First-principles data

[DFT (r2SCAN)] CaYCo₄P₄ (P4/mmm, #123) (remark: metallic, and in good metals electrons carry most of the heat): bulk modulus divided by modulus of rigidity = 1.28, vl = 6.74 km/s, shear wave velocity = 4.17 km/s, vm = 4.60 km/s, ΘD = 570 K, κ_min = 1.5 W/(m·K)
[r²SCAN+rVV10] Hf₂SbSe₂ (R3̄m, #166): PDOS(EF) of hafnium 5d orbitals per eV per atom of Hf = 0.77, PDOS(EF) of antimony 5s orbitals per eV per atom of Sb = 0.013, PDOS(EF) of antimony 5p orbitals per eV per atom of Sb = 0.11, PDOS(EF) of selenium 4p orbitals per eV per atom of Se = 0.14